DFT results

| formula | space group | method | alloy formation enthalpy from the F-43m parent compounds CdTe and HgTe [meV per atom] |
|---|---|---|---|
| ordered Cd0.75Hg0.25Te | P-43m | r²SCAN | 3.434 |